Simulation summary

Task: estimate the DFT (r2SCAN) result for CaY5Pd6 (space group Immm).
Answer: nearest-neighbour Y–Pd distance 2.96 Å and nearest-neighbour Ca–Pd distance 3.11 Å

Task: estimate the r²SCAN+rVV10 result for triclinic C₁₂H₁₄F₃NO₄SSn (space group P-1).
Answer: nearest-neighbour H–C distance 1.08 Å, nearest-neighbour C–O distance 1.31 Å, nearest-neighbour C–F distance 1.33 Å, nearest-neighbour N–C distance 1.33 Å, nearest-neighbour O–S distance 1.44 Å and nearest-neighbour Sn–O distance 2.13 Å

Task: estimate the DFT (r2SCAN) result for monoclinic Be₂Cl₆Ge (space group C2/c).
Answer: nearest-neighbour Be–Cl distance 2.00 Å and nearest-neighbour Ge–Cl distance 2.42 Å

Q: What does DFT (r2SCAN) give for orthorhombic P₂Ru₃Ti (space group Pmc2₁)?
A: The nearest-neighbour Ru–P distance is 2.23 Å and the nearest-neighbour Ti–P distance is 2.58 Å.

Q: What does DFT (r2SCAN) give for monoclinic In₃O₂Ti₉ (space group C2)?
A: The nearest-neighbour Ti–O distance is 2.10 Å and the nearest-neighbour Ti–In distance is 2.87 Å.

Task: estimate the DFT (r2SCAN) result for monoclinic BiP₂S₃Sc₆ (space group C2/m).
Answer: nearest-neighbour Sc–S distance 2.56 Å, nearest-neighbour Sc–P distance 2.61 Å and nearest-neighbour Sc–Bi distance 2.85 Å

Task: estimate the r²SCAN+U result for triclinic CaMn₄O₈ (space group P-1).
Answer: nearest-neighbour Mn–O distance 1.88 Å and nearest-neighbour Ca–O distance 2.35 Å

Q: What does DFT (r2SCAN) give for tetragonal Cu₂InLaSi (space group P4/nmm)?
A: The nearest-neighbour Cu–Si distance is 2.34 Å, the nearest-neighbour Cu–In distance is 2.71 Å and the nearest-neighbour La–Cu distance is 3.16 Å.

Q: What does DFT (r2SCAN) give for monoclinic AlGe₃Sr₃ (space group C2/m)?
A: The nearest-neighbour Al–Ge distance is 2.57 Å, the nearest-neighbour Ge–Ge distance is 2.64 Å and the nearest-neighbour Sr–Ge distance is 3.04 Å.

Q: What does DFT (r2SCAN) give for ZrCoRu2B (space group P4/mmm)?
A: The nearest-neighbour Co–B distance is 1.93 Å, the nearest-neighbour Ru–B distance is 2.06 Å and the nearest-neighbour Zr–Ru distance is 2.83 Å.

Task: estimate the DFT (r2SCAN) result for tetragonal Mn₃NiPt₁₂ (space group P4/mmm).
Answer: nearest-neighbour Ni–Pt distance 2.73 Å, nearest-neighbour Pt–Pt distance 2.73 Å and nearest-neighbour Mn–Pt distance 2.75 Å

Q: What does DFT (r2SCAN) give for monoclinic La₂NiZn (space group P2₁/m)?
A: The nearest-neighbour Ni–Zn distance is 2.63 Å and the nearest-neighbour La–Ni distance is 2.67 Å.

Task: estimate the r²SCAN+U result for monoclinic Ag₂Co₂GeO₆ (space group C2/m).
Answer: nearest-neighbour Co–O distance 1.90 Å, nearest-neighbour Ge–O distance 1.90 Å and nearest-neighbour Ag–O distance 2.41 Å

Task: estimate the r²SCAN+rVV10 result for rhombohedral AuIKRb (space group R3m).
Answer: nearest-neighbour K–Au distance 3.37 Å, nearest-neighbour K–I distance 3.46 Å and nearest-neighbour Rb–Au distance 3.48 Å

Q: What does r²SCAN+rVV10 give for tetragonal BaRh₂Si₂Sr (space group P4mm)?
A: The nearest-neighbour Rh–Si distance is 2.37 Å, the nearest-neighbour Sr–Si distance is 3.24 Å and the nearest-neighbour Ba–Si distance is 3.37 Å.

Task: estimate the r²SCAN+U result for triclinic CuF₅Ni (space group P-1).
Answer: nearest-neighbour Ni–F distance 1.83 Å and nearest-neighbour Cu–F distance 1.86 Å

Task: estimate the r²SCAN+rVV10 result for monoclinic CaHfK₂Se₄ (space group P2/m).
Answer: nearest-neighbour Hf–Se distance 2.66 Å, nearest-neighbour Ca–Se distance 2.90 Å and nearest-neighbour K–Se distance 3.16 Å

Q: What does r²SCAN+rVV10 give for orthorhombic Sb₄SeY₅ (space group Immm)?
A: The nearest-neighbour Y–Se distance is 3.01 Å and the nearest-neighbour Y–Sb distance is 3.04 Å.

Task: estimate the DFT (r2SCAN) result for orthorhombic Ge₅Pt₃Sm₂ (space group Ibam).
Answer: nearest-neighbour Pt–Ge distance 2.43 Å and nearest-neighbour Sm–Ge distance 3.03 Å

Q: What does r²SCAN+rVV10 give for C7H6AgF3N2O2 (space group P-1)?
A: The nearest-neighbour N–H distance is 1.02 Å, the nearest-neighbour C–H distance is 1.08 Å, the nearest-neighbour C–O distance is 1.24 Å, the nearest-neighbour C–F distance is 1.34 Å, the nearest-neighbour C–N distance is 1.34 Å and the nearest-neighbour Ag–N distance is 2.25 Å.

Q: What does r²SCAN+U give for triclinic C₂FeO₆Zn (space group P-1)?
A: The nearest-neighbour C–O distance is 1.28 Å, the nearest-neighbour Zn–O distance is 2.09 Å and the nearest-neighbour Fe–O distance is 2.13 Å.

Q: What does DFT (r2SCAN) give for La3Ni2PtZn3 (space group P-62m)?
A: The nearest-neighbour Pt–Zn distance is 2.63 Å, the nearest-neighbour Ni–Zn distance is 2.86 Å and the nearest-neighbour La–Ni distance is 2.96 Å.

Q: What does DFT (r2SCAN) give for monoclinic MgN₃PaSr (space group P2₁/m)?
A: The nearest-neighbour Mg–N distance is 2.07 Å, the nearest-neighbour Pa–N distance is 2.22 Å and the nearest-neighbour Sr–N distance is 2.53 Å.

Q: What does DFT (r2SCAN) give for orthorhombic CaPt₂Y (space group Amm2)?
A: The nearest-neighbour Pt–Pt distance is 2.80 Å, the nearest-neighbour Ca–Pt distance is 2.93 Å and the nearest-neighbour Y–Pt distance is 2.97 Å.